Calculated properties

| compound | space group | case | functional | WF [eV] |
|---|---|---|---|---|
| Ti2HfTe6 | P-31m, trigonal | ultrathin sheet, 4 layers | LDA | 5.2 |